Calculated properties

boron nitride in No. 216, Si_{B}-V_{B} associate, charge 0, spin 1, about Cs symmetry, nucleus: B with 4 N at 1.51 to 1.58 Å, 4.1 Å from the atom with the most spin, mean of 2 alike | PBEsol on HSE06 geometries | ¹¹B Fermi contact term A_iso -4.50 MHz | dipolar hyperfine coupling T of ¹¹B (A∥ = a_iso + 2T) 1.17 MHz | N↑ − N↓ in the atom's Voronoi cell 0.003 electrons